indium antimonide InSb, (110)-oriented surface, 14.1 Å film
functional: DFT-PBE
avg. NN distance r_NN: 2.860 angstrom
separation of the film's two opposite outermost atomic planes: 12.31 angstrom
minimum interatomic distance: 2.845 angstrom

NiCuAl2 intermetallic (P4/mmm), (110)-oriented surface, 8.3 Å film
functional: DFT-PBEsol
theoretical band gap: 0.00 eV

tantalum sulfide TaS (P-6m2)
functional: DFT-PBE
lattice constant a: 3.273 angstrom
unit cell dimension c: 3.344 angstrom
density: 11.40 g/cm³
avg. NN distance r_NN: 2.523 angstrom
minimum interatomic distance: 2.523 angstrom
measured: TaS (phase not stated): density 9.2 g/cm³

BiPd (P63/mmc)
functional: DFT-PBEsol
DOS within ~0.2 eV of E_F: 0.478 states/eV per atom
average Fermi velocity: 8.553 10⁵ m/s

molybdenum boride MoB2 (P63/mmc)
functional: DFT-PBE
DOS within ~0.4 eV of E_F: 0.295 states/eV per atom

Pt3CuAl4 intermetallic (R3), lithium-on-copper substitution (Li_{Cu}), 1 in 4
functional: DFT (r2SCAN)
remark: doubtful
DOS within ~0.4 eV of E_F: 0.210 states/eV per atom

Sb1 Se4 V1(110) surface (Imma), 5.2 Å film
functional: SevenNet-l3i5 (machine-learned potential)
E_surf: 0.04 J/m2

Ba4Ti2PtO10 (Cmce), K substituting for Ba (9-fold site), 1 in 8
functional: PBE0
remark: doubtful
total spin magnetic moment of the cell: 0.000 μ_B
maximum local spin moment: 0.168 μ_B